Computed values

| Compound | Symmetry | Case | Theory | ΔE vs. the undeformed cell [meV/atom] | Uniaxial tensile stress (negative in compression) [GPa] |
|---|---|---|---|---|---|
| Na4TiP2O9 | Cmme | +1% uniaxial strain along [001] | DFT-PBEsol | 0.313 | 0.786 |